Computed values

K4AgPu3S8 (space group C2/m, monoclinic) by r2SCAN+rVV10 → mean Bader charge (K) 0.80 e, mean Bader charge (Ag) 0.50 e, mean Bader charge (Pu) 1.93 e, mean Bader charge (S) -1.19 e
AgGeO3 (space group Pmma, orthorhombic) by r2SCAN+rVV10 → mean Bader charge (Ag) 1.07 e, mean Bader charge (Ge) 2.45 e, mean Bader charge (O) -1.17 e
La3ONSe2 (space group C2/m, monoclinic) by r2SCAN → mean Bader charge (La) 1.91 e, mean Bader charge (O) -1.37 e, mean Bader charge (N) -1.70 e, mean Bader charge (Se) -1.33 e
LaIrPdSn2 (space group P4/nmm, tetragonal) by r2SCAN → mean Bader charge (La) 1.62 e, mean Bader charge (Ir) -1.07 e, mean Bader charge (Pd) -1.07 e, mean Bader charge (Sn) 0.26 e
LaY2ZrO (space group P4/mmm, tetragonal) by r2SCAN → mean Bader charge (La) 0.53 e, mean Bader charge (Y) 1.11 e, mean Bader charge (Zr) -1.23 e, mean Bader charge (O) -1.53 e
Cs2NaAu3(CN)6 (space group P63/mmc, hexagonal) by r2SCAN → mean Bader charge (Cs) 0.91 e, mean Bader charge (Na) 0.89 e, mean Bader charge (Au) 0.29 e, mean Bader charge (C) 0.87 e, mean Bader charge (N) -1.47 e
CoNi2RhIr (space group P21/m, monoclinic) by r2SCAN → mean Bader charge (Co) 0.34 e, mean Bader charge (Ni) 0.09 e, mean Bader charge (Rh) -0.16 e, mean Bader charge (Ir) -0.37 e
C16H15FO4 (space group P-1) by r2SCAN+rVV10 → mean Bader charge (C) 0.29 e, mean Bader charge (H) 0.05 e, mean Bader charge (O) -1.18 e, mean Bader charge (F) -0.69 e
Mn2FeCoP2 (space group Pmc21, orthorhombic) by r2SCAN → mean Bader charge (Mn) 0.87 e, mean Bader charge (Fe) 0.16 e, mean Bader charge (Co) -0.06 e, mean Bader charge (P) -0.92 e
La5AsTe5 (space group C2/m, monoclinic) by r2SCAN+rVV10 → mean Bader charge (La) 1.63 e, mean Bader charge (As) -1.82 e, mean Bader charge (Te) -1.27 e
CuAu3Ga (space group P-1, triclinic) by r2SCAN → mean Bader charge (Cu) 0.34 e, mean Bader charge (Au) -0.36 e, mean Bader charge (Ga) 0.73 e
TlCaBrCl2 (space group Cmcm, orthorhombic) by r2SCAN+rVV10 → mean Bader charge (Tl) 0.74 e, mean Bader charge (Ca) 1.58 e, mean Bader charge (Br) -0.73 e, mean Bader charge (Cl) -0.79 e